Calculated properties

CN adsorbate on the (101) surface of α-cristobalite SiO2 with a single silanol coverage of 4.9 per nm², coverage 0.61 per nm², reacted: CHNO (with OH from the surface, on Si)
functional: rev-vdW-DF2//r2SCAN+rVV10
remark: the same calculation in r2SCAN+rVV10 missed its lab check; other products may be lower
energy of reactive adsorption from the gas phase, negative for exothermic adsorption: -1.66 eV

hexafluoroacetylacetone (enol) adsorbed on bare monoclinic HfO2(-111), coverage 0.76 per nm², reacted: split into C5HO2F6 (on Hf) and H (on O), 1 O-H bond opened
functional: r2SCAN+rVV10
remark: not checked against measurements; other products may be lower
energy of reactive adsorption from the gas phase, negative for exothermic adsorption: -2.99 eV

HI on the 2×1 Si(100) surface, each dimer half OH- and half H-terminated, with the OH ends all on one side of the row, coverage 0.85 per nm², reacted: split into I (on Si) and H (on Si), 1 I-H bond opened
functional: HSE06-D3//r2SCAN+rVV10
remark: not checked against measurements; other products may be lower
energy of reactive adsorption from the gas phase, negative for exothermic adsorption: -0.63 eV

GaN(0001) with NH2 on three of every four top Ga atoms and NH3 on the fourth, with adsorbed HCl, coverage 0.95 per nm², reacted: split into Cl (unbound) and H (on N), 1 Cl-H bond opened
functional: ωB97M-V//r2SCAN+rVV10
remark: not checked against measurements; the slab has an unscreened polarization field; other products may be lower
energy of reactive adsorption from the gas phase, negative for exothermic adsorption: -1.02 eV

F2 adsorbed on Si0.5Ge0.5(100)-(2×1), with one H on each dimer atom, coverage 0.82 per nm², reacted: split into 2 × F (on Si), 1 F-F bond opened
functional: RPBE-D3//r2SCAN+rVV10
remark: not checked against measurements; one random arrangement of the alloy
energy of reactive adsorption from the gas phase, negative for exothermic adsorption: -7.47 eV

Ta(NMe2)5 adsorbed on bare α-Al2O3(0001), coverage 0.73 per nm², reacted: split into TaC8H24N4 (on Al and O) and C2H6N (on Al), 1 Ta-N bond opened
functional: r2SCAN+rVV10
remark: not checked against measurements; other products may be lower
energy of reactive adsorption from the gas phase, negative for exothermic adsorption: -4.24 eV

tBuCOOH adsorbed on bare θ-TaN(0001), ending in Ta, coverage 1.12 per nm², reacted: split into C5H9 (on Ta), O (on Ta) and OH (on Ta), 2 C-O bonds opened
functional: vdW-DF2
remark: the same calculation in r2SCAN+rVV10 missed its lab check; the surface is metastable, as it has a lower form; other products may be lower
energy of reactive adsorption from the gas phase, negative for exothermic adsorption: -7.25 eV

ZnEt2 adsorbed on bare Ru(0001), coverage 0.63 per nm², reacted: split into ZnC2H5 (on Ru) and C2H5 (on Ru), 1 Zn-C bond opened
functional: rev-vdW-DF2
remark: the same calculation in r2SCAN+rVV10 missed its lab check
energy of reactive adsorption from the gas phase, negative for exothermic adsorption: -2.38 eV

AlMe2Cl adsorbed on fluorinated wurtzite ZnO(0001), with 5.6 bridging F per nm², coverage 0.92 per nm², reacted: split into AlC2H6 (on F and Zn) and Cl (on Zn), 1 Al-Cl bond opened
functional: RPBE-D3//r2SCAN+rVV10
remark: not checked against measurements; the slab has an unscreened polarization field; counts from the monomer, though the vapour can be largely dimers; other products may be lower
energy of reactive adsorption from the gas phase, negative for exothermic adsorption: -3.08 eV

O3 adsorbed on TiN(111) with a full monolayer of NH at the next N lattice sites, coverage 1.08 per nm², reacted: split into O2H (with H from the surface, on Ti) and O (on Ti), 1 O-O bond opened
functional: rev-vdW-DF2
remark: not checked against measurements; an idealized termination; other products may be lower
energy of reactive adsorption from the gas phase, negative for exothermic adsorption: -3.84 eV

SiCl2/Ir(111), clean surface, coverage 0.98 per nm², reacted: split into SiCl (on Ir) and Cl (on Ir), 1 Si-Cl bond opened
functional: rev-vdW-DF2
remark: the same calculation in r2SCAN+rVV10 missed its lab check; other products may be lower
energy of reactive adsorption from the gas phase, negative for exothermic adsorption: -3.56 eV

BuPO3H2 adsorbed on hydroxylated monoclinic ZrO2(-111), with 4.5 bridging OH per nm², coverage 0.75 per nm², reacted: split into C4H10PO3 (on Zr) and H (on O), 1 O-H bond opened
functional: rev-vdW-DF2//r2SCAN+rVV10
remark: not checked against measurements; other products may be lower
energy of reactive adsorption from the gas phase, negative for exothermic adsorption: -2.58 eV